Computed values

compound, space group, system, functional, remark, result
4H-SiC, -, "Be dopant on a Si site paired with a S dopant on a C site (Be_{Si}–S_{C}), 4H polytype, charge +1, spin 1/2, on the hexagonal site of Si and the quasi-cubic site of C, about C1 symmetry, nucleus: S with 1 Be at 2.09 Å and 3 Si at 2.17 to 2.19 Å, part of the defect, 3.08 Å from the atom with the most spin", DD-PBE0 on HSE06 geometries, -, ³³S nuclear quadrupole coupling constant 9.61 MHz; integrated spin magnetization in the atom's Voronoi volume 0.024 electrons
amorphous Ga-Zn-O with Ga:Zn = 1:5, -, "O atom (bonded to 4 Zn; 3.48 Å from the defect) at interstitial H (charge -1; as a hydroxyl; nearest metals Zn at 2.5 Å, Zn at 2.5 Å, Zn at 2.6 Å, Zn at 2.6 Å and Zn at 2.9 Å)", r2SCAN, "not checked against measurements; a learned potential made the glass; it may ionize in a larger cell; metals trap two of the electrons, and in HSE06 such forms are almost never as stable as charge +1; includes a lasting rearrangement of the glass; without the cell's charged background, about 0.2 eV higher per unit of positive charge; with the core hole its sign may differ", "initial-state chemical shift of the O 1s binding energy from its mean in the defect-free film 0.19 eV; O 1s binding energy shift without final-state effects, relative to the same atom in the absence of the defect -0.38 eV"
"(Y, V) co-doped monoclinic Hf0.5Zr0.5O2 (P21/c) with 9.38% Y and 9.38% V on the cation sites", -, "zero pressure, one Hf13Zr13Y3V3O64 SQS", r2SCAN+rVV10, -, "effective CN of Y 6.5; d_mean(Y), bond length 2.243 angstrom; effective CN of Hf 6.4; d_mean(Hf), bond length 2.116 angstrom; effective CN of Zr 6.5; d_mean(Zr), bond length 2.133 angstrom"
a-InGaZnO (In:Ga:Zn = 2:1:3), -, "O atom (bonded to 4 In; 3.85 Å from the defect) at an O vacancy holding one H (charge +1; as H on metal; the missing O was bonded to 3 In and 1 Zn; nearest metals In at 2.0 Å, Zn at 2.3 Å, In at 2.4 Å, In at 2.5 Å and Zn at 2.8 Å)", LAK on r2SCAN geometries, such values missed their lab check; a learned potential made the glass, ¹⁷O quadrupole coupling C_Q (eQV_zz/h) -2.34 MHz
diamond-cubic Ge, Fd-3m, "Al on Ge's site next to interstitial F, at the measured lattice, charge 0, C1 but nearly Cs symmetry, local vibrational mode: the 3rd highest of 4, an asymmetric Ge-Al-Ge stretch", RPBE, the cell may be too small, vibrational wavenumber in the harmonic approximation using a cell with 64 sites and a single k point 395 cm-1
the gas-phase protolysis V(N(CH3)2)4 + HCOOH → V(N(CH3)2)3(HCOO) + HN(CH3)2, -, -, ωB97M-V//ωB97X-D3(BJ), this method missed its lab check on activation energies, enthalpy of the doublet transition state relative to the separated reactants at 298 K -33.6 kJ mol⁻¹
baddeleyite-type HfO2, -, "W dopant on a Hf site paired with a missing Hf atom (W_{Hf}–v_{Hf}), total magnetization (μB): 1 for q = +1, 0 for q = 0, metastable minimum for q = 0", DD-r2SCAN, "one charge is never the lowest (negative U); the host also self-traps holes; such barriers missed their lab check, and real ones can be far lower", "activation barrier for capture of a hole at charge 0, Marcus model 0.05 eV"
gaseous As(vinyl)2, -, name: divinylarsenic, binary-encounter-Bethe (BEB) theory on G0W0 levels//ωB97X-D3(BJ), not checked against measurements, total EI cross section (50 eV) 14.5 Å²; total EI cross section (70 eV) 14.9 Å²; total EI cross section (100 eV) 14.1 Å²; total EI cross section (200 eV) 10.7 Å²; total EI cross section (500 eV) 6.12 Å²; total EI cross section (1000 eV) 3.66 Å²
amorphous In-Zn oxide (In:Zn = 1:1), -, "Zn atom (bonded to 4 O; 3.47 Å from the defect) at an O vacancy (charge +2; the missing O was bonded to 4 In; nearest metals In at 1.7 Å, In at 2.5 Å, In at 2.7 Å, In at 2.7 Å and Zn at 3.5 Å)", r2SCAN, such values missed their lab check; a learned potential made the glass; the structure isn't a minimum in HSE06, electric quadrupole interaction constant C_Q(⁶⁷Zn) 14.0 MHz; quadrupolar asymmetry parameter ηQ 0.84
the reaction AlI3* → AlI2* + I* on Al/Sc-terminated Al3Sc(111) precovered with 8.6 Cl per nm², -, 1.16 nm² cell, RPBE//rev-vdW-DF2, the saddle has no imaginary mode on a rigid slab; it binds differently on the clean surface, "ΔΔE_TS (covered − clean, each vs. gas phase) 3.23 eV"
adsorbate-free Pd(100), -, "recoil ejection of Pd from the surface, one recoil event of 5.426 eV, momentum normal to the surface and toward the vacuum, outermost Pd held to the surface by 8 Pd–Pd bonds, 1.21 nm² cell at 0 K", r2SCAN molecular dynamics, -, displacement of Pd along the outward surface normal after 16.84 fs 0.52 angstrom; displacement of Pd along the outward surface normal after 35.42 fs 1.06 angstrom; displacement of Pd along the outward surface normal after 52.36 fs 1.50 angstrom; displacement of Pd along the outward surface normal after 75.34 fs 2.03 angstrom; displacement of Pd along the outward surface normal after 102.78 fs 2.57 angstrom; displacement of Pd along the outward surface normal after 130.54 fs 3.01 angstrom
amorphous In-Zn oxide (In:Zn = 1:5), -, "Zn atom (bonded to 3 O; 3.77 Å from the defect) at an O vacancy holding one H (charge +1; as H on metal; the missing O was bonded to 4 Zn; nearest metals Zn at 1.9 Å, Zn at 2.0 Å, Zn at 2.1 Å, Zn at 2.1 Å and Zn at 3.5 Å)", HSE06 on r2SCAN geometries, such values missed their lab check; a learned potential made the glass, electric quadrupole interaction constant C_Q(⁶⁷Zn) 51.9 MHz
"hydroxylated rutile SnO2(110) (4.7 terminal OH nm⁻², 4.7 bridging OH nm⁻²)", -, "reaction O-H* + Si2Cl6 → O-Si(SiCl3)Cl2* + HCl (first ligand exchange; SiCl3 = trichlorosilyl), slab model with a 1.29 nm² lateral cell", RPBE//r2SCAN+rVV10, not checked against measurements; sensitive to the slab's thickness, "adsorption energy prior to reaction, negative for binding 0.47 eV; E(separated products) − E(separated reactants) 0.52 eV; E_rxn at the most stable site found (separated products vs. separated reactants) 0.35 eV; reaction energy from separated reactants to adsorbed products, before desorption 0.86 eV; desorption energy of the gaseous product -0.34 eV"
monoclinic ZrO2, P21/c, "Cl on O's site next to Sc on Zr's site, charge -1, spin 1/2, on the O site with 3 Zr at a mean 2.09 Å, about C1 symmetry, nucleus: Zr with 7 O at 2.07 to 2.28 Å, 3.14 Å from the atom with the most spin", DD-PBE0 on HSE06 geometries, -, integrated spin magnetization in the atom's Voronoi volume 0.176 electrons
monoclinic HfO2(001) on amorphous SiO2, -, Hf atom (bonded to 4 O at 1.94 to 2.23 Å and 1 Hf at 3.23 Å; 1.7 Å from the defect's centre; 1.0 Å into the monoclinic HfO2 from the interface) at an O vacancy (charge 0; 0.8 Å into the monoclinic HfO2 from the interface) in a stack, HSE06 ΔSCF, atoms' shifts narrowly missed their lab check; one small model of the interface; the frozen core made Hf's shifts 21% too large in test molecules, Hf 4f chemical shift relative to the same atom in the absence of the defect -0.59 eV
in-plane C diffusion at the Cu(111)/TiN(111) coincidence interface (N-terminated TiN), -, "lattices matched 4:3 by surface cells, in-plane rotation 30°, TiN lattice strained to fit by -2.4% and -2.4%", r2SCAN, this method missed its lab check; an idealized interface, energy of the segregated solute minus that at its most stable site in bulk Cu -0.05 eV